{"compound": "Zn2Si2As3Sb", "space_group": "C2", "method": "PBEsol", "bulk modulus K [GPa]": 70}
{"compound": "SnBr2", "space_group": "P-3m1, #164", "method": "r²SCAN+rVV10", "Hill-averaged shear modulus GH [GPa]": 7.45, "E_VRH [GPa]": 19.37, "elastic stiffness coefficient c11 [GPa]": 33.08, "elastic stiffness coefficient c12 [GPa]": 11.66, "elastic stiffness coefficient c13 [GPa]": 10.64}